DFT results

DFT (r2SCAN) predicts that zinc-blende cadmium telluride has a birefringence (ne − no) of 0.000. DFT-PBEsol predicts that LiTlS (space group P3m1) (remark: doubtful: two programs disagree under PBEsol) has a birefringence (ne − no) of 0.125.